DFT results

MS0 gives Sc2SbTe (R3m) an electronic density of states near the Fermi level (within about 0.2 eV) of 0.644 states/eV per atom and a Fermi velocity averaged over the Fermi surface of 3.110 10⁵ m/s.